{"compound": "orthorhombic Mo2GeSi3", "space_group": "Amm2", "method": "PBEsol", "remark": "doubtful", "electronic density of states near the Fermi level (within about 0.2 eV) [states/eV per atom]": 0.096}
{"compound": "CuAl2-type chromium diantimonide(101) surface", "system": "8.6 Å film", "method": "LDA", "remark": "doubtful: it includes the strain energy of another functional's geometry", "surface energy γ [J m-2]": 0.94}
{"compound": "trigonal WMoS2Se2", "space_group": "P3m1", "system": "O_i^0 center, 36-atom cell, from the pure elements", "method": "r²SCAN+rVV10", "E_f [eV]": -0.02}
{"compound": "Bi2InSbS6", "space_group": "Cm", "method": "PBE+D3(BJ)", "CBM effective mass [m_e]": 0.26}
{"compound": "triclinic Ga6AlInO12", "space_group": "P1", "method": "PBE", "calculated band gap E_g [eV]": 2.21}
{"compound": "monoclinic Zn6WTeN8", "space_group": "Pm", "system": "C_N center (site 3 of 6), 6.25% C", "method": "PBE", "calculated widest band gap in the vicinity of the Fermi level [eV]": 0.867, "calculated ε(lowest unoccupied) − ε(highest occupied) [eV]": 0.217}
{"compound": "BaMg2P2", "space_group": "P-3m1", "method": "PET-OMAD-S (machine-learned potential)", "mean atomic volume [Å3/atom]": 24.6}
{"compound": "MnP-type platinum silicide(010) surface", "system": "3.6 Å film", "method": "optB88-vdW", "remark": "doubtful: it includes the strain energy of another functional's geometry", "surface energy γ [J m-2]": 1.17}
{"compound": "Al3GaTe4", "space_group": "I422", "method": "PBEsol", "theoretical density [g/cm³]": 5.193, "average nearest-neighbour interatomic distance [Å]": 2.807, "lattice parameter a [Å]": 8.015, "c-axis lattice parameter [Å]": 6.582, "average distance d_avg from Al to the 4 nearest atoms [Å]": 2.873}
{"compound": "WMoN2", "space_group": "P3m1", "system": "neutral Mo vacancy (site 1 of 2), 32-atom cell, from the pure elements", "method": "SevenNet-0 (machine-learned potential)", "E_f [eV]": 0.75}
{"compound": "LaAu3", "system": "(0001) film, about 7 Å thick, with Ag for the outermost La", "method": "PBEsol", "vacuum work function [eV]": 4.91}
{"compound": "monoclinic Na3YIn2S6", "space_group": "C2/m", "method": "PBE0@PBE", "calculated band gap E_g [eV]": 3.83}
{"compound": "zinc-blende ZnS", "space_group": "F-43m", "experiment": "band gap = 3.7 eV (zincblende, 300 K)", "method": "r²SCAN0", "calculated band gap E_g [eV]": 4.50}
{"compound": "monoclinic MnBiS2Cl", "space_group": "C2/m", "method": "HSE06", "calculated widest band gap in the vicinity of the Fermi level [eV]": 2.048, "calculated ε(lowest unoccupied) − ε(highest occupied) [eV]": 2.048, "largest atomic spin magnetic moment [μ_B]": 4.535}
{"compound": "CsCl-type MgY", "system": "Ag_Y center, 1 in 16", "method": "PBE", "electronic density of states near the Fermi level (within about 0.4 eV) [states/eV per atom]": 1.036}
{"compound": "trigonal In2AlSb3", "space_group": "P3m1", "method": "GLLB-SC", "calculated E_g (direct) [eV]": 0.645}
{"compound": "orthorhombic CoNiB", "space_group": "Fmmm", "method": "MACE-MPA-0 (machine-learned potential)", "heat of formation [eV atom⁻¹]": -0.26}
{"compound": "orthorhombic InGa2P3(110) surface", "space_group": "Cmc21", "system": "7.7 Å film", "method": "r²SCAN", "surface energy γ [J m-2]": 0.71}
{"compound": "tetragonal Al5As4Sb(100) surface", "space_group": "I-4m2", "system": "6.1 Å film", "method": "PBEsol", "surface energy γ [J m-2]": 0.80}
{"compound": "tetragonal lutetium nickel borocarbide", "space_group": "I4/mmm", "method": "SevenNet-l3i5 (machine-learned potential)", "mean atomic volume [Å3/atom]": 10.6}
{"compound": "theta-alumina(100) surface", "space_group": "C2/m", "system": "17.0 Å film", "method": "HSE06@PBE", "IP [eV]": 8.11}
{"compound": "tetragonal TiNbO4", "space_group": "I-4m2", "method": "PBE+U", "calculated band gap E_g [eV]": 0.00}
{"compound": "HgZnO2", "space_group": "Cmmm", "system": "(110) surface, 18.3 Å film", "method": "PBE", "electron affinity [eV]": 5.68}
{"compound": "RuCuAl4", "space_group": "R-3m", "method": "PET-OMat-S (machine-learned potential)", "heat of formation [eV atom⁻¹]": -0.26}